Relaxed structures from a DFT study of the reaction O-H* + Ta(NtBu)(NEt2)3 → O-Ta(NtBu)(NEt2)2* + HNEt2 (first ligand exchange) on hydroxylated α-Al2O3(0001), with 15.3 bridging OH per nm²

They can include metastable forms and reference structures, such as a clean host or a free molecule. Learned potentials proposed many of the starting structures, and made any amorphous part.

A slab (Al49C16H60N4O84Ta), relaxed in r2SCAN+rVV10 with the first 35 atoms held:
214
Lattice="12.5758 0 0 -6.2879 10.891 0 0 0 27.5" pbc="T T F"
Al 0.001 0 6
Al 8.085 1.556 6
Al 3.594 3.112 6
Al -0.897 4.668 6
Al 7.187 6.224 6
Al 2.696 7.78 6
Al -1.796 9.335 6
O 11.002 0.59 6.137
O 1.299 1.069 6.137
O 3.871 1.453 6.137
O 6.511 2.146 6.137
O 9.383 2.625 6.137
O -0.621 3.009 6.137
O 2.019 3.702 6.137
O 4.892 4.181 6.137
O 7.464 4.565 6.137
O -2.472 5.258 6.137
O 0.401 5.737 6.137
O 2.972 6.121 6.137
O 5.612 6.814 6.137
O -4.091 7.293 6.137
O -1.519 7.677 6.137
O 1.121 8.369 6.137
O 3.994 8.848 6.137
O 6.565 9.233 6.137
O -3.37 9.925 6.137
O -0.498 10.404 6.137
O 2.074 10.789 6.137
Al 5.391 1.038 7.002
Al 0.899 2.594 7.002
Al 8.984 4.149 7.002
Al 4.492 5.705 7.002
Al 0.001 7.261 7.002
Al -4.491 8.817 7.002
Al 3.594 10.373 7.002
Al 2.695 0.519 7.281
Al 10.78 2.075 7.281
Al 6.289 3.631 7.281
Al 1.797 5.187 7.281
Al -2.694 6.743 7.281
Al 5.39 8.298 7.281
Al 0.899 9.854 7.281
O 4.275 0.066 8.279
O 6.789 0.56 8.278
O 9.597 0.932 8.279
O -0.216 1.621 8.28
O 2.297 2.115 8.278
O 5.106 2.489 8.279
O 7.868 3.177 8.28
O 10.382 3.67 8.278
O 0.615 4.045 8.279
O 3.376 4.733 8.281
O 5.89 5.227 8.278
O 8.7 5.601 8.277
O -1.113 6.289 8.28
O 1.399 6.782 8.278
O 4.208 7.156 8.279
O 6.97 7.845 8.281
O -3.093 8.339 8.278
O -0.283 8.712 8.278
O 2.479 9.4 8.281
O 4.992 9.894 8.278
O -4.775 10.268 8.279
Al 7.188 6.221 9.15
Al -1.795 9.334 9.149
Al 8.086 1.555 9.151
Al 3.594 3.111 9.15
Al -0.897 4.667 9.151
Al 2.696 7.777 9.15
Al -6.287 10.89 9.151
Al 5.387 1.04 9.61
Al 0.896 2.594 9.612
Al 8.982 4.15 9.611
Al 4.488 5.706 9.612
Al -0.002 7.26 9.612
Al -4.495 8.818 9.611
Al 3.591 10.373 9.611
O 8.359 0.12 10.465
O 11.185 0.477 10.467
O 1.112 0.963 10.464
O 3.868 1.676 10.462
O 6.695 2.033 10.468
O 9.195 2.517 10.464
O -0.622 3.233 10.464
O 2.201 3.589 10.472
O 4.705 4.074 10.464
O 7.464 4.788 10.461
O -2.287 5.147 10.464
O 0.216 5.63 10.468
O 2.97 6.344 10.466
O 5.796 6.702 10.468
O 8.299 7.188 10.466
O -1.522 7.901 10.461
O 1.304 8.258 10.467
O 3.807 8.744 10.467
O 6.563 9.455 10.465
O -3.188 9.814 10.468
O -0.687 10.302 10.463
Al 2.694 0.518 11.385
Al 10.78 2.073 11.386
Al 6.291 3.63 11.383
Al 1.796 5.184 11.399
Al -2.693 6.741 11.385
Al 5.391 8.295 11.39
Al 0.896 9.853 11.382
Al 12.553 0.02 11.722
Al 8.063 1.576 11.725
Al 3.572 3.131 11.719
Al -0.917 4.685 11.721
Al 7.167 6.245 11.72
Al 2.674 7.797 11.719
Al -1.823 9.356 11.718
O 6.938 0.443 12.613
O 9.605 1.098 12.57
O -0.424 1.542 12.621
O 2.445 1.998 12.605
H 0.325 2.162 12.648
O 5.114 2.651 12.564
O 7.661 3.098 12.632
O 10.514 3.56 12.586
H 8.416 3.712 12.649
O 0.616 4.217 12.588
O 3.176 4.654 12.625
O 6.041 5.11 12.595
H 3.924 5.276 12.634
O 8.707 5.77 12.569
O -1.315 6.214 12.618
O 1.546 6.67 12.606
H -0.559 6.826 12.636
O 4.213 7.325 12.574
O 6.763 7.763 12.631
O -2.941 8.222 12.612
O -0.28 8.884 12.559
O 2.276 9.324 12.626
O 5.14 9.779 12.614
H 3.027 9.942 12.634
O -4.77 10.435 12.569
O -2.22 10.876 12.633
H 4.82 0.601 12.651
H 7.516 8.379 12.655
H 7.335 0.156 13.439
H 2.838 1.708 13.432
H -1.735 3.299 13.45
H 6.425 4.832 13.429
H -2.544 7.934 13.438
H 5.531 9.495 13.444
H 9.793 1.344 13.475
H 5.292 2.898 13.472
H 0.76 4.478 13.5
H 8.868 6.023 13.478
H 1.899 6.406 13.461
H 4.355 7.616 13.475
H -0.139 9.17 13.461
H -4.606 10.696 13.475
H -1.811 5.223 14.749
H 1.197 8.402 14.73
H 3.336 3.365 14.798
H -0.611 2.836 14.915
H 4.601 5.519 14.877
H 0.072 7.095 15.038
H 3.218 8.972 15.009
H 5.539 4.085 15.298
H -1.028 9.311 15.371
C 0.624 7.903 15.523
H 1.896 2.839 15.643
H 9.359 4.534 15.591
H 3.623 1.053 15.69
H 10.451 2.276 15.676
C -2.239 5.007 15.73
C 5.166 5.041 15.678
H 4.208 7.647 15.653
C 2.945 3.105 15.79
C -1.149 2.74 15.861
H 6.035 5.659 15.916
C 3.656 8.553 15.919
C -0.372 8.885 16.139
H -2.382 5.957 16.254
H 4.368 9.28 16.317
C 3.703 1.913 16.362
H -0.566 2.065 16.492
H 4.769 2.123 16.485
N 1.549 7.306 16.487
C -1.31 4.102 16.551
N 2.971 4.289 16.643
H 0.123 9.722 16.636
N -0.018 4.717 16.656
C 4.303 4.825 16.915
H -1.006 8.383 16.872
C 2.582 8.226 16.957
H 3.301 1.625 17.336
Ta 1.493 5.456 17.253
H 2.121 9.162 17.305
H 4.183 5.786 17.439
H 4.839 4.179 17.625
H 3.057 7.793 17.846
H 9.709 3.367 17.887
C -1.905 3.883 17.949
H -2.059 4.84 18.45
H -1.223 3.284 18.555
H -0.757 6.783 18.563
H 0.378 7.977 19.2
N 1.573 5.501 19.27
H 1.61 2.731 19.401
H 3.389 4.47 19.391
C -0.269 7.141 19.474
C 2.486 4.615 19.989
C 0.526 6.03 20.134
H -1.047 7.506 20.146
C 1.897 3.246 20.321
H -0.166 5.235 20.45
H 2.628 2.628 20.848
H 2.805 5.113 20.917
H 1.013 3.33 20.954
H 0.991 6.416 21.054

A slab (Al49C16H60N4O84Ta), relaxed in r2SCAN+rVV10 with the first 35 atoms held:
214
Lattice="12.5758 0 0 -6.2879 10.891 0 0 0 27.5" pbc="T T F"
Al 0.001 0 6
Al 8.085 1.556 6
Al 3.594 3.112 6
Al -0.897 4.668 6
Al 7.187 6.224 6
Al 2.696 7.78 6
Al -1.796 9.335 6
O 11.002 0.59 6.137
O 1.299 1.069 6.137
O 3.871 1.453 6.137
O 6.511 2.146 6.137
O 9.383 2.625 6.137
O -0.621 3.009 6.137
O 2.019 3.702 6.137
O 4.892 4.181 6.137
O 7.464 4.565 6.137
O -2.472 5.258 6.137
O 0.401 5.737 6.137
O 2.972 6.121 6.137
O 5.612 6.814 6.137
O -4.091 7.293 6.137
O -1.519 7.677 6.137
O 1.121 8.369 6.137
O 3.994 8.848 6.137
O 6.565 9.233 6.137
O -3.37 9.925 6.137
O -0.498 10.404 6.137
O 2.074 10.789 6.137
Al 5.391 1.038 7.002
Al 0.899 2.594 7.002
Al 8.984 4.149 7.002
Al 4.492 5.705 7.002
Al 0.001 7.261 7.002
Al -4.491 8.817 7.002
Al 3.594 10.373 7.002
Al 2.695 0.519 7.281
Al 10.78 2.075 7.281
Al 6.289 3.631 7.28
Al 1.797 5.187 7.281
Al -2.694 6.743 7.281
Al 5.39 8.298 7.281
Al 0.899 9.854 7.281
O 4.274 0.065 8.28
O 6.789 0.559 8.278
O 9.597 0.932 8.279
O -0.216 1.621 8.28
O 2.297 2.115 8.278
O 5.106 2.488 8.279
O 7.869 3.177 8.28
O 10.382 3.67 8.278
O 0.615 4.044 8.278
O 3.376 4.733 8.281
O 5.89 5.227 8.278
O 8.7 5.601 8.277
O -1.113 6.289 8.28
O 1.399 6.782 8.279
O 4.208 7.156 8.279
O 6.97 7.845 8.281
O -3.092 8.339 8.278
O -0.283 8.712 8.278
O 2.479 9.4 8.281
O 4.992 9.893 8.278
O -4.775 10.268 8.279
Al 3.594 3.111 9.15
Al 7.188 6.221 9.15
Al -1.795 9.334 9.149
Al 8.086 1.555 9.151
Al -0.896 4.666 9.15
Al 2.696 7.777 9.151
Al -6.287 10.89 9.151
Al 5.387 1.039 9.61
Al 0.896 2.594 9.612
Al 8.982 4.149 9.61
Al 4.489 5.706 9.612
Al -0.002 7.26 9.612
Al -4.495 8.818 9.611
Al 3.59 10.372 9.611
O 8.359 0.119 10.465
O 11.185 0.476 10.466
O 1.112 0.963 10.464
O 3.868 1.676 10.463
O 6.695 2.033 10.468
O 9.195 2.517 10.464
O -0.621 3.232 10.463
O 2.201 3.589 10.471
O 4.706 4.074 10.463
O 7.465 4.788 10.46
O -2.287 5.147 10.463
O 0.216 5.63 10.468
O 2.97 6.343 10.466
O 5.796 6.702 10.468
O 8.299 7.188 10.466
O -1.522 7.901 10.461
O 1.304 8.256 10.469
O 3.807 8.743 10.468
O 6.563 9.455 10.466
O -3.189 9.814 10.47
O -0.687 10.302 10.463
Al 2.693 0.518 11.387
Al 10.78 2.073 11.385
Al 6.292 3.63 11.382
Al 1.796 5.183 11.398
Al -2.692 6.741 11.385
Al 5.391 8.295 11.39
Al 0.897 9.853 11.383
Al 12.553 0.019 11.721
Al 8.063 1.576 11.725
Al 3.573 3.13 11.718
Al -0.918 4.684 11.719
Al 7.168 6.245 11.72
Al 2.674 7.795 11.722
Al -1.822 9.356 11.718
O 6.938 0.443 12.614
O 9.605 1.097 12.569
O -0.424 1.542 12.62
O 2.446 1.999 12.606
H 0.324 2.162 12.645
O 5.114 2.652 12.565
O 7.662 3.097 12.632
O 10.515 3.559 12.586
H 8.417 3.711 12.649
O 0.616 4.216 12.586
O 3.178 4.654 12.622
O 6.042 5.11 12.594
H 3.925 5.277 12.632
O 8.707 5.769 12.569
O -1.315 6.213 12.618
O 1.55 6.667 12.612
H -0.559 6.825 12.638
O 4.214 7.324 12.574
O 6.764 7.764 12.63
O -2.941 8.222 12.613
O -0.28 8.884 12.561
O 2.276 9.323 12.627
O 5.14 9.778 12.613
H 3.028 9.941 12.634
O -4.771 10.438 12.573
O -2.22 10.876 12.634
H 4.82 0.602 12.652
H 7.517 8.379 12.655
H 7.337 0.157 13.439
H 2.839 1.711 13.433
H -1.732 3.298 13.449
H 6.43 4.829 13.426
H -2.544 7.933 13.439
H 5.531 9.495 13.443
H 9.792 1.347 13.474
H 5.292 2.904 13.471
H 0.755 4.48 13.498
H 8.869 6.022 13.479
H 1.909 6.396 13.462
H 4.357 7.614 13.476
H -0.142 9.175 13.462
H -4.617 10.714 13.477
H -1.793 5.195 14.742
H 1.187 8.415 14.741
H 3.386 3.395 14.757
H -0.571 2.811 14.904
H 4.654 5.524 14.873
H 0.082 7.088 15.027
H 3.223 8.963 14.996
H 5.6 4.105 15.329
H -1.05 9.287 15.388
C 0.619 7.898 15.525
H 3.654 1.075 15.643
H 1.933 2.864 15.575
H 9.383 4.481 15.574
H 10.501 2.236 15.669
C 2.98 3.128 15.741
C -2.222 4.968 15.72
C 5.205 5.059 15.691
H 4.209 7.64 15.651
C -1.105 2.713 15.852
H 6.058 5.691 15.945
C 3.658 8.548 15.909
H -2.382 5.913 16.246
C -0.395 8.853 16.153
C 3.729 1.932 16.318
H 4.371 9.277 16.304
H -0.513 2.046 16.483
H 4.793 2.139 16.453
C -1.282 4.073 16.54
N 1.551 7.305 16.484
N 2.99 4.305 16.602
N 0.002 4.706 16.642
H 0.086 9.685 16.672
C 4.314 4.843 16.907
C 2.582 8.231 16.947
H -1.027 8.327 16.87
Ta 1.511 5.452 17.241
H 3.316 1.643 17.287
H 2.118 9.17 17.282
H 4.178 5.805 17.425
H 4.833 4.202 17.635
H 3.055 7.809 17.843
H 9.748 3.32 17.879
C -1.873 3.849 17.938
H -2.039 4.804 18.439
H -1.183 3.259 18.545
H -0.733 6.707 18.618
H 0.383 7.97 19.144
H 3.067 3.967 19.256
N 1.644 5.502 19.254
C -0.215 7.124 19.487
C 2.6 4.654 19.967
H 4.278 6.022 19.981
C 0.655 6.076 20.156
H -0.972 7.492 20.181
H 0.019 5.274 20.566
H 2.059 4.024 20.689
C 3.693 5.435 20.691
H 1.159 6.536 21.017
H 4.37 4.751 21.209
H 3.28 6.118 21.434

A slab (Al49C16H60N4O84Ta), relaxed in r2SCAN+rVV10 with the first 35 atoms held:
214
Lattice="12.5758 0 0 -6.2879 10.891 0 0 0 27.5" pbc="T T F"
Al 0.001 0 6
Al 8.085 1.556 6
Al 3.594 3.112 6
Al -0.897 4.668 6
Al 7.187 6.224 6
Al 2.696 7.78 6
Al -1.796 9.335 6
O 11.002 0.59 6.137
O 1.299 1.069 6.137
O 3.871 1.453 6.137
O 6.511 2.146 6.137
O 9.383 2.625 6.137
O -0.621 3.009 6.137
O 2.019 3.702 6.137
O 4.892 4.181 6.137
O 7.464 4.565 6.137
O -2.472 5.258 6.137
O 0.401 5.737 6.137
O 2.972 6.121 6.137
O 5.612 6.814 6.137
O -4.091 7.293 6.137
O -1.519 7.677 6.137
O 1.121 8.369 6.137
O 3.994 8.848 6.137
O 6.565 9.233 6.137
O -3.37 9.925 6.137
O -0.498 10.404 6.137
O 2.074 10.789 6.137
Al 5.391 1.038 7.002
Al 0.899 2.594 7.002
Al 8.984 4.149 7.002
Al 4.492 5.705 7.002
Al 0.001 7.261 7.002
Al -4.491 8.817 7.002
Al 3.594 10.373 7.002
Al 2.696 0.519 7.28
Al 10.78 2.075 7.281
Al 6.289 3.631 7.281
Al 1.797 5.187 7.281
Al -2.694 6.743 7.281
Al 5.39 8.298 7.281
Al 0.899 9.854 7.28
O 4.276 0.065 8.279
O 6.789 0.56 8.278
O 9.598 0.933 8.279
O -0.216 1.621 8.281
O 2.297 2.115 8.277
O 5.107 2.489 8.278
O 7.868 3.178 8.281
O 10.382 3.671 8.278
O 0.614 4.044 8.278
O 3.377 4.733 8.28
O 5.891 5.227 8.279
O 8.699 5.601 8.279
O -1.114 6.289 8.28
O 1.399 6.783 8.278
O 4.208 7.156 8.279
O 6.97 7.845 8.281
O -3.093 8.339 8.278
O -0.283 8.712 8.278
O 2.479 9.401 8.28
O 4.992 9.895 8.278
O -4.775 10.268 8.279
Al 3.595 3.11 9.149
Al -0.898 4.667 9.15
Al -1.794 9.334 9.149
Al 0.001 -0.001 9.151
Al 8.087 1.555 9.152
Al 7.188 6.222 9.152
Al 2.696 7.778 9.151
Al 5.39 1.039 9.61
Al 0.896 2.595 9.61
Al 8.98 4.15 9.611
Al 4.488 5.706 9.612
Al -0.002 7.261 9.611
Al -4.494 8.817 9.611
Al 3.59 10.373 9.612
O 8.36 0.121 10.465
O 11.185 0.478 10.47
O 1.111 0.965 10.466
O 3.871 1.676 10.457
O 6.695 2.034 10.469
O 9.195 2.519 10.465
O -0.622 3.232 10.464
O 2.202 3.588 10.468
O 4.707 4.077 10.465
O 7.463 4.789 10.467
O -2.289 5.147 10.464
O 0.215 5.63 10.465
O 2.968 6.343 10.465
O 5.796 6.701 10.47
O 8.298 7.189 10.468
O -1.522 7.9 10.462
O 1.304 8.256 10.467
O 3.808 8.743 10.463
O 6.564 9.457 10.465
O -3.187 9.814 10.466
O -0.685 10.301 10.464
Al 2.697 0.518 11.379
Al 10.778 2.074 11.386
Al 6.29 3.63 11.387
Al 1.797 5.183 11.392
Al -2.693 6.741 11.388
Al 5.39 8.299 11.386
Al 0.899 9.852 11.387
Al 12.555 0.022 11.724
Al 8.062 1.575 11.726
Al 3.575 3.131 11.717
Al -0.919 4.686 11.718
Al 7.164 6.246 11.725
Al 2.672 7.796 11.721
Al -1.819 9.355 11.72
O 6.94 0.442 12.616
H 4.828 0.596 12.647
O 9.605 1.1 12.571
O -0.424 1.546 12.632
O 2.458 1.994 12.604
H 0.327 2.165 12.648
O 5.116 2.655 12.563
O 7.664 3.099 12.632
O 10.515 3.561 12.591
H 8.421 3.711 12.645
O 0.62 4.212 12.575
O 3.17 4.651 12.621
O 6.043 5.111 12.617
H 3.916 5.275 12.634
O 8.705 5.772 12.576
O -1.317 6.208 12.62
O 1.543 6.669 12.611
H -0.56 6.82 12.629
O 4.217 7.325 12.562
O 6.764 7.768 12.632
O -2.944 8.224 12.607
O -0.278 8.885 12.565
O 2.278 9.321 12.619
O 5.142 9.781 12.614
H 3.032 9.935 12.644
O -4.768 10.439 12.571
O -2.217 10.877 12.629
H 7.518 8.382 12.651
H 7.335 0.149 13.441
H 2.887 1.672 13.402
H -1.699 3.296 13.439
H 6.46 4.813 13.429
H -2.559 7.962 13.448
H 5.541 9.486 13.436
H 9.775 1.353 13.478
H 5.28 2.908 13.471
H 0.781 4.492 13.477
H 8.867 6.056 13.476
H 1.887 6.401 13.468
H 4.37 7.577 13.471
H -0.14 9.156 13.473
H -4.599 10.708 13.474
H 4.253 5.552 14.747
H -0.468 3.212 14.827
H -0.962 7.324 14.794
H 1.337 8.574 14.817
H 0.514 1.289 15.141
H 1.981 2.256 15.117
H 4.121 2.913 15.384
H 5.614 3.865 15.444
H 3.229 6.835 15.373
H 5.629 7.496 15.363
H -0.964 4.772 15.483
H 9.738 3.187 15.618
H -1.657 8.785 15.552
C 1.36 1.617 15.748
C 3.996 6.109 15.656
C -1.175 7.819 15.743
H 0.579 9.943 15.669
C -0.753 3.735 15.751
C 1.059 8.966 15.798
H 1.936 0.737 16.046
C 4.9 3.298 16.047
C 5.231 6.853 16.154
C 10.57 3.079 16.321
H -1.872 7.191 16.305
H 6.037 6.169 16.429
H 1.979 9.116 16.369
H 10.712 2.011 16.502
H 5.438 2.455 16.485
C 0.124 8.003 16.54
N 3.387 5.214 16.637
N 0.386 3.737 16.66
N 0.767 6.727 16.674
C 0.916 2.41 16.972
H 4.999 7.47 17.025
C 4.284 4.175 17.135
H 10.281 3.55 17.263
Ta 1.507 5.236 17.317
H 0.182 1.832 17.552
H 1.775 2.536 17.647
H 5.09 4.617 17.738
H 3.724 3.54 17.833
H -0.732 9.526 17.843
C -0.205 8.571 17.927
H -0.835 7.871 18.479
H 0.711 8.731 18.499
H 2.795 7.509 18.614
N 1.48 5.192 19.335
H 3.959 6.399 19.344
H -1.296 5.162 19.398
H 0.441 3.381 19.45
C 3.107 7.048 19.556
C 0.573 4.291 20.043
C 1.97 6.266 20.19
H 3.435 7.847 20.224
C -0.803 4.885 20.333
H 1.161 6.963 20.452
H -1.434 4.161 20.854
H 1.046 3.981 20.987
H -0.734 5.777 20.958
H 2.319 5.828 21.137

A slab (Al49C16H60N4O84Ta), relaxed in r2SCAN+rVV10 with the first 35 atoms held:
214
Lattice="12.5758 0 0 -6.2879 10.891 0 0 0 27.5" pbc="T T F"
Al 0.001 0 6
Al 8.085 1.556 6
Al 3.594 3.112 6
Al -0.897 4.668 6
Al 7.187 6.224 6
Al 2.696 7.78 6
Al -1.796 9.335 6
O 11.002 0.59 6.137
O 1.299 1.069 6.137
O 3.871 1.453 6.137
O 6.511 2.146 6.137
O 9.383 2.625 6.137
O -0.621 3.009 6.137
O 2.019 3.702 6.137
O 4.892 4.181 6.137
O 7.464 4.565 6.137
O -2.472 5.258 6.137
O 0.401 5.737 6.137
O 2.972 6.121 6.137
O 5.612 6.814 6.137
O -4.091 7.293 6.137
O -1.519 7.677 6.137
O 1.121 8.369 6.137
O 3.994 8.848 6.137
O 6.565 9.233 6.137
O -3.37 9.925 6.137
O -0.498 10.404 6.137
O 2.074 10.788 6.137
Al 5.39 1.038 7.002
Al 0.899 2.594 7.002
Al 8.984 4.149 7.002
Al 4.492 5.705 7.002
Al 0.001 7.261 7.002
Al -4.49 8.817 7.002
Al 3.594 10.373 7.002
Al 2.695 0.519 7.281
Al 10.78 2.075 7.281
Al 6.289 3.631 7.281
Al 1.797 5.187 7.281
Al -2.694 6.743 7.281
Al 5.39 8.298 7.281
Al 0.899 9.854 7.281
O 4.275 0.066 8.28
O 6.789 0.559 8.278
O 9.597 0.932 8.279
O -0.216 1.621 8.28
O 2.297 2.116 8.279
O 5.106 2.489 8.279
O 7.868 3.177 8.28
O 10.382 3.67 8.278
O 0.615 4.045 8.279
O 3.376 4.733 8.281
O 5.89 5.227 8.278
O 8.7 5.601 8.277
O -1.113 6.289 8.28
O 1.399 6.783 8.279
O 4.207 7.156 8.28
O 6.97 7.845 8.281
O -3.092 8.339 8.278
O -0.283 8.712 8.279
O 2.478 9.4 8.282
O 4.992 9.894 8.278
O -4.775 10.268 8.279
Al 7.188 6.221 9.15
Al -1.795 9.334 9.149
Al 0.001 -0.001 9.151
Al 8.086 1.555 9.151
Al 3.594 3.111 9.15
Al -0.896 4.666 9.15
Al 2.696 7.777 9.152
Al 5.387 1.04 9.61
Al 0.896 2.594 9.612
Al 8.982 4.149 9.611
Al 4.488 5.706 9.612
Al -0.002 7.26 9.612
Al -4.495 8.818 9.611
Al 3.59 10.372 9.611
O 8.359 0.12 10.466
O 11.185 0.477 10.467
O 1.111 0.963 10.464
O 3.868 1.676 10.463
O 6.695 2.033 10.469
O 9.195 2.517 10.464
O -0.622 3.233 10.463
O 2.2 3.59 10.473
O 4.705 4.075 10.464
O 7.465 4.788 10.46
O -2.287 5.148 10.462
O 0.217 5.63 10.469
O 2.969 6.343 10.467
O 5.797 6.702 10.467
O 8.299 7.189 10.466
O -1.522 7.902 10.461
O 1.303 8.257 10.47
O 3.806 8.743 10.467
O 6.563 9.455 10.466
O -3.189 9.814 10.468
O -0.687 10.302 10.464
Al 2.693 0.518 11.386
Al 10.78 2.073 11.385
Al 6.292 3.63 11.382
Al 1.796 5.184 11.402
Al -2.693 6.741 11.384
Al 5.391 8.295 11.389
Al 0.896 9.853 11.384
Al 12.553 0.02 11.723
Al 8.064 1.576 11.725
Al 3.573 3.131 11.719
Al -0.918 4.685 11.719
Al 7.168 6.245 11.72
Al 2.674 7.796 11.722
Al -1.823 9.356 11.718
O 6.939 0.443 12.615
O 9.605 1.098 12.57
O -0.424 1.543 12.622
O 2.445 1.998 12.604
H 0.324 2.163 12.648
O 5.115 2.651 12.564
O 7.662 3.098 12.631
O 10.513 3.56 12.584
H 8.417 3.711 12.648
O 0.614 4.218 12.589
O 3.177 4.653 12.627
O 6.043 5.109 12.597
H 3.924 5.276 12.636
O 8.708 5.77 12.569
O -1.315 6.215 12.615
O 1.549 6.67 12.614
H -0.558 6.827 12.634
O 4.215 7.322 12.57
O 6.763 7.763 12.631
O -2.942 8.223 12.612
O -0.282 8.886 12.564
O 2.277 9.325 12.627
O 5.14 9.778 12.613
H 3.029 9.943 12.631
O -4.77 10.435 12.57
O -2.221 10.876 12.633
H 4.819 0.602 12.65
H 7.516 8.378 12.656
H 7.339 0.156 13.439
H 2.836 1.71 13.432
H -1.737 3.301 13.449
H 6.436 4.825 13.425
H -2.543 7.933 13.437
H 5.528 9.494 13.444
H 9.793 1.345 13.475
H 5.294 2.902 13.47
H 0.746 4.478 13.504
H 8.868 6.023 13.478
H 1.91 6.4 13.464
H 4.365 7.6 13.473
H -0.149 9.177 13.465
H -4.607 10.699 13.475
H -1.811 5.213 14.692
H 3.437 3.327 14.776
H 1.179 8.567 14.815
H -0.658 2.783 14.93
H 4.761 5.466 14.903
H 3.286 8.92 14.928
H 0.126 7.178 14.994
H 5.654 4.011 15.36
H 1.969 2.824 15.582
H 9.37 4.572 15.591
H 4.278 7.605 15.598
C 0.642 7.959 15.556
H -1.085 9.282 15.588
H 3.67 1.016 15.683
C -2.218 5.035 15.689
C 5.283 4.973 15.725
H 10.408 2.305 15.752
C 3.017 3.075 15.758
C 3.733 8.521 15.842
C -1.176 2.749 15.891
H 6.154 5.573 16
H -2.335 6.005 16.182
H 4.454 9.255 16.214
C -0.392 8.808 16.292
C 3.744 1.876 16.355
N 1.611 7.324 16.449
H -0.595 2.089 16.541
H 4.809 2.073 16.504
C -1.282 4.146 16.518
N 3.033 4.265 16.603
N 0.029 4.734 16.551
C 4.365 4.779 16.926
C 2.667 8.23 16.897
H 0.072 9.605 16.878
H -0.977 8.183 16.971
Ta 1.551 5.453 17.159
H 2.224 9.178 17.233
H 3.314 1.598 17.32
H 4.239 5.744 17.442
H 4.856 4.125 17.66
H 3.144 7.801 17.788
H 9.756 3.536 17.936
C -1.837 4.015 17.943
H -1.937 5.001 18.401
H -1.16 3.418 18.558
H -0.201 6.634 19.061
N 1.593 5.568 19.156
H 1.528 2.814 19.434
H 3.33 4.503 19.604
H 1.518 8.275 19.73
C 0.546 6.349 19.811
C 2.354 4.709 20.054
C 1.657 3.385 20.356
H 0.01 5.731 20.545
C 1.076 7.615 20.478
H 0.67 3.547 20.793
H 2.557 5.244 20.991
H 0.27 8.154 20.983
H 2.242 2.785 21.057
H 1.841 7.384 21.221
